Simulation summary

Calculations on pseudomorphic Os/Re(0001) with PBEsol (remark: the same calculation in r2SCAN+rVV10 missed its lab check on wetting) yield a ΔEf (ML 1) per atom vs. unstrained bulk metal, negative for wetting of -0.14 eV, a per-atom energy of added monolayer 2 with the unstrained bulk metal as zero of 0.24 eV, a per-atom energy of added monolayer 3 with the unstrained bulk metal as zero of -0.01 eV, a difference in surface energy between the 1 ML-covered and clean substrate, film atoms referenced to the bulk metal of -0.35 J m⁻², a binding energy per atom of the first monolayer relative to free atoms (positive = bound) of 9.60 eV and an energy per atom for the first ML to go subsurface, under the outermost substrate layer of 0.09 eV.
With r2SCAN+rVV10, we obtain for pseudomorphic Os on Mo(110) (remark: this method missed its lab check on wetting) a ΔEf (ML 1) per atom vs. unstrained bulk metal, negative for wetting of 0.32 eV, a per-atom energy of added monolayer 2 with the unstrained bulk metal as zero of 0.62 eV, a per-atom energy of added monolayer 3 with the unstrained bulk metal as zero of 0.44 eV, a difference in surface energy between the 1 ML-covered and clean substrate, film atoms referenced to the bulk metal of 0.73 J m⁻², a binding energy per atom of the first monolayer relative to free atoms (positive = bound) of 8.24 eV and an energy per atom for the first ML to go subsurface, under the outermost substrate layer of 0.31 eV.
Calculations on pseudomorphic Co/Cu(110) with rev-vdW-DF2 (remark: the same calculation in r2SCAN+rVV10 missed its lab check on wetting) yield a ΔEf (ML 1) per atom vs. unstrained bulk metal, negative for wetting of 0.97 eV, a per-atom energy of added monolayer 2 with the unstrained bulk metal as zero of -0.12 eV, a per-atom energy of added monolayer 3 with the unstrained bulk metal as zero of 0.03 eV, a difference in surface energy between the 1 ML-covered and clean substrate, film atoms referenced to the bulk metal of 1.68 J m⁻², a binding energy per atom of the first monolayer relative to free atoms (positive = bound) of 4.20 eV and an energy per atom for the first ML to go subsurface, under the outermost substrate layer of -0.36 eV.
Calculations on pseudomorphic Ta/Mg(0001) with rev-vdW-DF2 (remark: the same calculation in r2SCAN+rVV10 missed its lab check on wetting) yield a ΔEf (ML 1) per atom vs. unstrained bulk metal, negative for wetting of 2.05 eV, a per-atom energy of added monolayer 2 with the unstrained bulk metal as zero of -0.21 eV, a per-atom energy of added monolayer 3 with the unstrained bulk metal as zero of 0.32 eV, a difference in surface energy between the 1 ML-covered and clean substrate, film atoms referenced to the bulk metal of 3.73 J m⁻², a binding energy per atom of the first monolayer relative to free atoms (positive = bound) of 6.21 eV and an energy per atom for the first ML to go subsurface, under the outermost substrate layer of -0.86 eV.
With rev-vdW-DF2, we obtain for pseudomorphic W on bare TaC(100) (remark: the same calculation in r2SCAN+rVV10 missed its lab check on wetting) a ΔEf (ML 1) per atom vs. unstrained bulk metal, negative for wetting of 1.76 eV, a per-atom energy of added monolayer 2 with the unstrained bulk metal as zero of -0.40 eV, a per-atom energy of added monolayer 3 with the unstrained bulk metal as zero of 0.30 eV, a difference in surface energy between the 1 ML-covered and clean substrate, film atoms referenced to the bulk metal of 2.84 J m⁻² and a binding energy per atom of the first monolayer relative to free atoms (positive = bound) of 6.97 eV.
With rev-vdW-DF2, we obtain for pseudomorphic Os/Fe(100) (remark: the same calculation in r2SCAN+rVV10 missed its lab check on wetting) a ΔEf (ML 1) per atom vs. unstrained bulk metal, negative for wetting of 0.60 eV, a per-atom energy of added monolayer 2 with the unstrained bulk metal as zero of 0.37 eV, a per-atom energy of added monolayer 3 with the unstrained bulk metal as zero of 0.18 eV, a difference in surface energy between the 1 ML-covered and clean substrate, film atoms referenced to the bulk metal of 1.21 J m⁻², a binding energy per atom of the first monolayer relative to free atoms (positive = bound) of 8.11 eV and an energy per atom for the first ML to go subsurface, under the outermost substrate layer of -0.19 eV.
Calculations on pseudomorphic Ni/Al(100) with RPBE (remark: the same calculation in r2SCAN+rVV10 missed its lab check on wetting) yield a ΔEf (ML 1) per atom vs. unstrained bulk metal, negative for wetting of -0.28 eV, a per-atom energy of added monolayer 2 with the unstrained bulk metal as zero of 0.38 eV, a per-atom energy of added monolayer 3 with the unstrained bulk metal as zero of 0.00 eV, a difference in surface energy between the 1 ML-covered and clean substrate, film atoms referenced to the bulk metal of -0.55 J m⁻², a binding energy per atom of the first monolayer relative to free atoms (positive = bound) of 4.42 eV and an energy per atom for the first ML to go subsurface, under the outermost substrate layer of -0.76 eV.
Calculations on pseudomorphic Co/Rh(100) with rev-vdW-DF2 (remark: the same calculation in r2SCAN+rVV10 missed its lab check on wetting) yield a ΔEf (ML 1) per atom vs. unstrained bulk metal, negative for wetting of 0.18 eV, a per-atom energy of added monolayer 2 with the unstrained bulk metal as zero of 0.03 eV, a per-atom energy of added monolayer 3 with the unstrained bulk metal as zero of 0.10 eV, a difference in surface energy between the 1 ML-covered and clean substrate, film atoms referenced to the bulk metal of 0.39 J m⁻², a binding energy per atom of the first monolayer relative to free atoms (positive = bound) of 4.99 eV and an energy per atom for the first ML to go subsurface, under the outermost substrate layer of -0.06 eV.
With rev-vdW-DF2, we obtain for pseudomorphic W/Ir(100) (remark: the same calculation in r2SCAN+rVV10 missed its lab check on wetting) a ΔEf (ML 1) per atom vs. unstrained bulk metal, negative for wetting of 0.25 eV, a per-atom energy of added monolayer 2 with the unstrained bulk metal as zero of 0.05 eV, a per-atom energy of added monolayer 3 with the unstrained bulk metal as zero of 0.48 eV, a difference in surface energy between the 1 ML-covered and clean substrate, film atoms referenced to the bulk metal of 0.54 J m⁻², a binding energy per atom of the first monolayer relative to free atoms (positive = bound) of 8.48 eV and an energy per atom for the first ML to go subsurface, under the outermost substrate layer of -1.09 eV.
With r2SCAN+rVV10, we obtain for pseudomorphic W on Ag(110) (remark: this method missed its lab check on wetting) a ΔEf (ML 1) per atom vs. unstrained bulk metal, negative for wetting of 3.89 eV, a per-atom energy of added monolayer 2 with the unstrained bulk metal as zero of -0.45 eV, a per-atom energy of added monolayer 3 with the unstrained bulk metal as zero of 0.10 eV, a difference in surface energy between the 1 ML-covered and clean substrate, film atoms referenced to the bulk metal of 5.30 J m⁻², a binding energy per atom of the first monolayer relative to free atoms (positive = bound) of 4.46 eV and an energy per atom for the first ML to go subsurface, under the outermost substrate layer of -0.95 eV.
With PBEsol, we obtain for pseudomorphic Rh/Ni(100) (remark: the same calculation in r2SCAN+rVV10 missed its lab check on wetting) a ΔEf (ML 1) per atom vs. unstrained bulk metal, negative for wetting of 0.26 eV, a per-atom energy of added monolayer 2 with the unstrained bulk metal as zero of 0.45 eV, a difference in surface energy between the 1 ML-covered and clean substrate, film atoms referenced to the bulk metal of 0.71 J m⁻² and a binding energy per atom of the first monolayer relative to free atoms (positive = bound) of 6.41 eV.
With RPBE, we obtain for Mo grown pseudomorphically on the clean TiN(100) surface (remark: the same calculation in r2SCAN+rVV10 missed its lab check on wetting) a ΔEf (ML 1) per atom vs. unstrained bulk metal, negative for wetting of 1.66 eV, a per-atom energy of added monolayer 2 with the unstrained bulk metal as zero of -0.15 eV, a per-atom energy of added monolayer 3 with the unstrained bulk metal as zero of 0.31 eV, a difference in surface energy between the 1 ML-covered and clean substrate, film atoms referenced to the bulk metal of 2.98 J m⁻² and a binding energy per atom of the first monolayer relative to free atoms (positive = bound) of 3.99 eV.